Computed values

Within DFT-r2SCAN, BaO4Pd2 (I41/a) is found to have a spin wave stiffness D of 268 meV Å² and a micromagnetic exchange stiffness of 2.1 pJ/m.

Within r2SCAN+SOC, FeLaO6Po (P-31c) is found to have a magneto-crystalline anisotropy energy density K_MCA of 0.10 MJ/m³ and a MAE of 0.081 meV per magnetic atom.